Simulation summary

CrGeNO (Pmc21, no. 26) / r²SCAN / ratio of bulk modulus to shear modulus: 0.93 / longitudinal acoustic velocity: 4.63 km s⁻¹ / transverse wave speed c_T: 3.08 km s⁻¹ / v_m: 3.37 km s⁻¹ / characteristic Debye temperature Θ: 420 K / glass limit of κ_lat: 1.1 W/mK
Ga4Sb2SeSn (I-42m, no. 121) / r2SCAN+rVV10 / ratio of bulk modulus to shear modulus: 1.70 / longitudinal acoustic velocity: 4.18 km s⁻¹ / transverse wave speed c_T: 2.40 km s⁻¹ / v_m: 2.66 km s⁻¹ / characteristic Debye temperature Θ: 263 K / glass limit of κ_lat: 0.55 W/mK
Cl3CsNi (P63/mmc, no. 194) / r2SCAN+U+rVV10 / ratio of bulk modulus to shear modulus: 1.83 / longitudinal acoustic velocity: 3.20 km s⁻¹ / transverse wave speed c_T: 1.80 km s⁻¹ / v_m: 2.00 km s⁻¹ / characteristic Debye temperature Θ: 201 K / glass limit of κ_lat: 0.43 W/mK
Rh2SnSr2 (C2/c, no. 15) / r²SCAN (remark: metallic, and in good metals electrons carry most of the heat) / ratio of bulk modulus to shear modulus: 2.29 / longitudinal acoustic velocity: 3.95 km s⁻¹ / transverse wave speed c_T: 2.08 km s⁻¹ / v_m: 2.32 km s⁻¹ / characteristic Debye temperature Θ: 238 K / glass limit of κ_lat: 0.53 W/mK
SrLa2Zn9 (R-3m) / r²SCAN (remark: metallic, and in good metals electrons carry most of the heat) / ratio of bulk modulus to shear modulus: 3.26 / longitudinal acoustic velocity: 3.60 km s⁻¹ / transverse wave speed c_T: 1.68 km s⁻¹ / v_m: 1.89 km s⁻¹ / characteristic Debye temperature Θ: 208 K / glass limit of κ_lat: 0.53 W/mK
C12H18N8O6 (P-1) / r2SCAN+rVV10 / ratio of bulk modulus to shear modulus: 3.05 / longitudinal acoustic velocity: 3.83 km s⁻¹ / transverse wave speed c_T: 1.83 km s⁻¹ / v_m: 2.06 km s⁻¹ / characteristic Debye temperature Θ: 299 K / glass limit of κ_lat: 0.99 W/mK
Ag5InMg6 (Immm, no. 71) / r²SCAN (remark: metallic, and in good metals electrons carry most of the heat) / ratio of bulk modulus to shear modulus: 2.40 / longitudinal acoustic velocity: 4.16 km s⁻¹ / transverse wave speed c_T: 2.15 km s⁻¹ / v_m: 2.41 km s⁻¹ / characteristic Debye temperature Θ: 271 K / glass limit of κ_lat: 0.67 W/mK
MnO2 (P42/m, no. 84) / r2SCAN+U / ratio of bulk modulus to shear modulus: 2.86 / longitudinal acoustic velocity: 6.36 km s⁻¹ / transverse wave speed c_T: 3.11 km s⁻¹ / v_m: 3.49 km s⁻¹ / characteristic Debye temperature Θ: 432 K / glass limit of κ_lat: 1.2 W/mK